Calculated properties

compound  symmetry  system  method  remark  result
HCl-covered hexagonal La2O3(0001) (1.7 HCl per nm², starting from the bare surface)  -  1.20 nm² supercell  r2SCAN+rVV10  -  number of broken back bonds in the cell 0
perovskite-phase SrZrO3 with Mg occupying 1 of the Sr sites in 8 formula units  -  zero stress, Pm, pseudocubic a ≤ b ≤ c  GGA-PBEsol  the same calculation in PBEsol on the r2SCAN+rVV10 structure missed its lab check  optical permittivity along a 4.66; optical permittivity along b 4.59; optical permittivity along c 4.59
amorphous In-Ga-Zn oxide (In:Ga:Zn = 1:2:1)  -  O atom (neighbours Zn at 1.97 Å (which has 5 O), In at 2.06 Å (5 O), In at 2.12 Å (6 O)), defect-free, quenched sample 7, 1 eV broadening, energy scale calibrated to ZnO's measured peak  r2SCAN with half a core hole  not checked against measurements; a learned potential made the glass  peak cross-section of the O K-edge absorption (1st of 4 peaks) 0.83 Mb; peak cross-section of the O K-edge absorption (2nd of 4 peaks) 1.00 Mb; peak cross-section of the O K-edge absorption (3rd of 4 peaks) 0.79 Mb; peak cross-section of the O K-edge absorption (4th of 4 peaks) 0.48 Mb
m-HfO2(-111) surface without adsorbates  -  band of the antisymmetric Hf-O stretch of O bonded to two Hf (one mode per cell) at the reacting site after the step HfCl3* → HfCl2* + Cl* (earlier: HfCl4 dissociates at its bond to Cl), 1.3 nm² surface cell  GGA-PBEsol  not checked against measurements; the product may have lower forms  infrared intensity (per cell, field normal to the surface) 120 km/mol
wurtzite GaN  -  Ir_i defect, charge +3, atom: Ir with 6 N at 2.17 to 2.22 Å and 6 Ga at 2.33 to 2.78 Å, part of the defect  PBEsol ΔSCF on r2SCAN geometries  such values missed their lab check, which had only other elements; the frozen core may make Ir's shifts too large  core-level Ir 4f binding-energy shift (relative to interstitial Ir at charge +1) 2.14 eV
β-Si3N4  -  O_N-V_N associate, at N sites with 3 Si neighbors (average 1.73 Å) and 3 Si neighbors (average 1.74 Å), spin moment 1 μB in the -1 charge state and 0 μB in the -2 charge state  DD-r2SCAN  from an extrapolated curve; such barriers missed their lab check, and real ones can be far lower  classical capture barrier from the configuration-coordinate curves (electron capture at charge -1) 0.63 eV
HCl/hydroxylated m-ZrO2(001), θ(HCl) = 0.9 nm⁻², bridging OH before adsorption 7.5 nm⁻²  -  1.07 nm² supercell  r2SCAN+rVV10  from a provisional projection  mean H-O ICOHP (added H bonded to 1 O) -9.24 eV; mean H-O bond order ICOBI (added H bonded to 1 O) 0.77
bare TiN(100) surface  -  surface Ti atom (bonded to 5 N, and to O of the adsorbate; 0.1 Å below the adsorbate-free surface's top heavy atom; one of 2 alike) beside intact adsorbed RuCpEt(CO)2, surface concentration Γ = 0.86 nm⁻²  r2SCAN ΔSCF on r2SCAN+rVV10 geometries  its lab check passed, but had no case like this  core-level Ti 2p3/2 binding-energy shift (relative to the substrate's own line) 0.24 eV; initial-state part of the Ti 2p3/2 shift (relative to the substrate's own line) 0.35 eV; final-state (screening) part of the Ti 2p3/2 shift (relative to the substrate's own line) -0.11 eV
NbN  Fm-3m  tensile axis ∥ [210], all other σij = 0  RPBE  the same calculation in r2SCAN missed its lab check; in r2SCAN the structure is unstable, or nearly so, even before it's strained; earlier instabilities weren't tested  ideal tensile strength (first peak of the true stress) 14.4 GPa
GaP  F-43m  Cu substituting for Ga at the P core of the Lomer edge dislocation, Burgers vector 1/2⟨110⟩, line along ⟨110⟩, glide plane (001), core structure: 5/7 ring, one defect per 15.4 Å of line  HSE06 on r2SCAN geometries  not checked against measurements; the crystal between the cell's cores is strongly sheared  most stable charge state (at the core, Fermi level at mid-gap) -2 e; most stable charge state (in the bulk, Fermi level at mid-gap) -2 e; transition level above the bulk valence band (0/-1, in the bulk) 0.22 eV; transition level above the bulk valence band (-1/-2, in the bulk) 0.80 eV
Al3O3N glass  -  reaction Al-N + NH3 → Al-NH2 + H-N of one molecule with one Al-N bond, for cleavage of one typical Al–N bond of length 1.91 Å, Al center bound to 1 O and 3 N, departing N bound to 4 Al, angles at N of 87°, 113° and 114° to the bond  PBE0-D3(BJ) on r2SCAN+rVV10 geometries  barely checked against measurements; a learned potential made the glass; other bonds change too; probably about 0.2 eV too low, to judge by coupled cluster on molecules; the search is unsure in glasses with a metal; the attacked bond doesn't fully break  transition-state energy (relative to the free gas and the empty glass) 3.21 eV
adsorbed CCCH2O on Ir(100)  -  -  RPBE//rev-vdW-DF2  the same calculation in rev-vdW-DF2 missed its lab check  formation energy (against CH4(g), H2O(g) and H2(g)) 4.81 eV
bare AlSb(110)  -  reaction AsH3(g) → AsH2* + H* (dissociative adsorption; AsH2 goes to the Al atom and H to the Sb atom) at two bonded surface atoms (bare Al and bare Sb), 1.61 nm² supercell  RPBE//r2SCAN+rVV10  r2SCAN+rVV10 missed its lab check on barriers; a higher saddle may lie on the way  activation barrier (from the adsorbed state) 0.88 eV; transition-state energy (relative to the separated reactants) 0.65 eV; reverse barrier 0.51 eV
H-capped Si0.5Ge0.5(100)-(2×1) surface (one H per dimer atom) to which 3.3 O per nm² have been added  -  recoil ejection of SiO2 from the surface, collective outward surface-normal recoil of 16.15 eV on SiO2 with its co-shared ligands, 1 Si-Ge, 1 Si-O and 2 O-Si substrate bonds, Si 2.69 Å below the highest atom, 1.22 nm² cell, 0 K, one trajectory, ejecta = kicked atoms and ligands that came along, less those that separated  r2SCAN molecular dynamics  -  rise of the departing fragment (at 7.64 fs) 0.53 Å; rise of the departing fragment (at 16.3 fs) 1.05 Å; rise of the departing fragment (at 25.28 fs) 1.50 Å; rise of the departing fragment (at 37.28 fs) 2.02 Å; rise of the departing fragment (at 50.78 fs) 2.51 Å; rise of the departing fragment (at 65.63 fs) 3.01 Å
Re  P63/mmc  free-standing 0.48 nm thick (10-10) film, 4 atomic layers, both faces Re-terminated and cut 0.80 Å above the next layer  PBEsol on rescaled r2SCAN geometries  -  density of states at the Fermi level 0.824 states/(eV atom)
α-cristobalite SiO2(101) with 4.9 single silanols per nm²  -  reaction O-W(NtBu)2(NMe2)* + H → O-W(NtBu)2* + HNMe2 (ligand's removal by a hydrogen atom; following O-H* + W(NtBu)2(NMe2)2 → O-W(NtBu)2(NMe2)* + HNMe2; the grafted W is bonded to one O of the surface), 1.63 nm² cell  transition-state theory on r2SCAN+rVV10  not checked against measurements; the products lie above the transition state; the surface has already gained unpaired spins  log10 of the rate constant of crossing the barrier in s⁻¹ (from the adsorbed state, 100 °C) 6.4; log10 of the rate constant of crossing the barrier in s⁻¹ (from the adsorbed state, 200 °C) 7.8; log10 of the rate constant of crossing the barrier in s⁻¹ (from the adsorbed state, 300 °C) 8.8; log10 of the rate constant of crossing the barrier in s⁻¹ (from the adsorbed state, 400 °C) 9.4
the aqueous cleavage of the Si-O bond of Si(CH2OH)(OH)2-OSiH3 (a cluster model of a low-k film or a silane's monolayer) by OH⁻  -  3 further explicit waters, etchant at 1 mol/L, associative path  r2SCAN-D4/SMD//B3LYP-D4  this method missed its lab check; the change with temperature is unreliable  log10 of the Eyring rate per bond in s⁻¹ (80 °C, 1 mol/L of etchant) 5.2
clean Si(001)-2×1  -  reaction Al(CH3)3(g) → Al(CH3)2* + CH3* (dissociative adsorption; the two halves go to neighbouring atoms of two dimers in one row) at whichever two nearby dimer atoms give the lowest path (bare Si and bare Si), 2.36 nm² cell  RPBE//r2SCAN+rVV10  not checked against measurements  adsorption energy before reaction (negative if bound) -0.11 eV; reaction energy (from the separated reactants to the product, at the best site found) -1.64 eV
CH3OH on F-precovered Ru(0001) (11.8 F/nm²)  -  supercell area of 1.02 nm²  rev-vdW-DF2  this method missed its lab check on clean surfaces  adsorption energy (negative if bound) -1.43 eV; change in adsorption energy from the clean surface (positive if weaker) -0.67 eV
reaction CH* → C* + H* on Co/Si-terminated CoSi(100) precovered with 15.4 Si per nm²  -  supercell area of 1.17 nm²  rev-vdW-DF2  not checked against measurements; the surface itself rearranges; the layer rearranges into a higher form than its reference, and a lower one may exist  reaction energy (each species adsorbed separately) 0.64 eV
HfZrO4  Pc  C on O's site next to Y on Zr's site, polar orthorhombic phase, Hf and Zr in alternate (001) planes, charge +2, at a 4-fold site of O, C1 symmetry, local vibrational mode: the highest of 2  RPBE at r2SCAN's lattice  its lab check passed, but had no case like this  harmonic wavenumber 1028 cm-1
RhO(hfac)* → RhO* + hfac* on the Rh(100) surface  -  hfac: hexafluoroacetylacetonate  rev-vdW-DF2  this method puts whole depositions too far uphill  reaction energy (each species adsorbed separately) 0.24 eV
monoanion [Nb(O2)3(H2O)2]⁻ in water solution  -  roughly dodecahedral, singlet, ligand bound by 6 O; ligand, in any protonation state: peroxide  ωB97M-V/SMD//B3LYP-D4 with no outer waters  -  intrinsic atomic orbital charge on Nb 1.75 e; mean intrinsic atomic orbital charge per O2 ligand -1.03 e; mean intrinsic atomic orbital charge per water ligand 0.17 e; intrinsic atomic orbital charge on the most positive H 0.444 e
gallium zinc oxide (amorphous, 1 Ga per 1 Zn)  -  Ga atom (bonded to 5 O; 2.66 Å from the defect) at interstitial H (charge -1; as a hydroxyl; nearest metals Zn at 2.4 Å, Zn at 2.5 Å, Ga at 2.6 Å, Ga at 2.7 Å and Zn at 2.7 Å)  HSE06 on r2SCAN geometries  such values missed their lab check; a learned potential made the glass; metals trap two of the electrons; includes a lasting rearrangement of the glass  quadrupole coupling C_Q of ⁷¹Ga 12.2 MHz
ordered In0.5Al0.5P  P-4m2  Pt_i defect  DD-RSH-CAM  a lower state may be missing; this method missed its lab check  lowest stable charge 0.00 e
SiH2SiH2* → 2SiH2* step on Si-terminated Mo3Si(110) + 5.9 O/nm²  -  supercell area of 1.35 nm²  optB88-vdW//rev-vdW-DF2  not checked against measurements; an adsorbate has partly split; the layer rearranges into a higher form than its reference, and a lower one may exist  reaction energy (each species adsorbed separately) -0.12 eV
zinc-blende InP  F-43m  Ti on In's site, charge +1, atom: In with 4 P at 2.55 to 2.61 Å, 4.2 Å from the defect  PBEsol ΔSCF on r2SCAN geometries  such values missed their lab check, which had only other elements; one k-point can split like atoms by about 0.3 eV  core-level In 3d binding-energy shift (relative to the perfect crystal) 0.24 eV
cubic Y2O3  -  Ca_Y defect, charge-state-specific ground-state geometry  HSE  not checked against measurements  lowest principal value of the elastic dipole (positive if it expands the crystal) (charge -1, Fermi level at the valence band top) 2.7 eV; middle principal value of the elastic dipole (positive if it expands the crystal) (charge -1, Fermi level at the valence band top) 2.7 eV; highest principal value of the elastic dipole (positive if it expands the crystal) (charge -1, Fermi level at the valence band top) 3.6 eV
theta-Al2O3  C2/m  interstitial H, net spin 0 μB at charge +1 and 1 μB at charge 0  HSE06 + one-dimensional multiphonon theory  one charge is never the lowest (negative U); from an extrapolated curve; other routes probably dominate; such values missed their lab check badly, and real capture can be far faster  direct multiphonon capture cross-section at 300 K (electron capture at charge +1) 2.4e-16 cm²; direct multiphonon capture cross-section at 150 K (electron capture at charge +1) 3.1e-16 cm²; direct multiphonon capture cross-section at 450 K (electron capture at charge +1) 5.3e-16 cm²; direct multiphonon capture coefficient at 300 K (electron capture at charge +1) 4.5e-09 cm³/s; activation energy of the capture cross-section near 300 K (electron capture at charge +1) 0.02 eV
amorphous In-Ga oxide (In:Ga = 1:5)  -  Ga atom (bonded to 4 O at 1.81 to 1.88 Å) (the lower in coupling of 2 such), defect-free, quenched sample 8  r2SCAN with semicore states  such values missed their lab check; a learned potential made the glass  quadrupole coupling C_Q of ⁷¹Ga 15.2 MHz
single gas-phase pair of neutral Os and Ir atoms  -  lowest state found, referenced to the free atoms  scalar-relativistic PBE0  not checked against measurements  interaction energy (0.45 Å apart) 7677.8 eV; interaction energy (0.5 Å apart) 5376.7 eV; interaction energy (0.6 Å apart) 2726.8 eV; interaction energy (0.7 Å apart) 1494.8 eV; interaction energy (0.8 Å apart) 854.2 eV; interaction energy (0.9 Å apart) 500.8 eV
indium gallium oxide (amorphous, 1 In per 2 Ga)  -  In atom (bonded to 5 O; 3.60 Å from the defect) at an O vacancy holding one H (charge +1; as H on metal; the missing O was bonded to 3 Ga; nearest metals Ga at 1.7 Å, Ga at 1.9 Å, Ga at 2.2 Å, In at 3.2 Å and Ga at 3.7 Å)  r²SCAN  not checked against measurements; a learned potential made the glass; includes a lasting rearrangement of the glass; without the cell's charged background, about 0.2 eV higher per unit of positive charge; with the core hole its sign may differ  initial-state In 1s binding-energy shift (relative to its element's mean in the defect-free film) 0.38 eV; initial-state In 1s binding-energy shift (relative to the same atom without the defect) 0.43 eV